First-principles data

* N8Ti3Zr5 (space group P2/m, no. 10), neutral vacant titanium site (site 1 of 3), pure-element reservoirs, 32-atom supercell: DFT (r2SCAN) ΔEf 2.74 eV
* AlCMoTi (space group P6_3mc, no. 186), (11-20) slab, 6.0 Å thick film: DFT (r2SCAN) mean nearest-neighbour distance 2.196 Å, film thickness (nucleus to nucleus) 4.550 Å, minimum nearest-neighbour distance 2.002 Å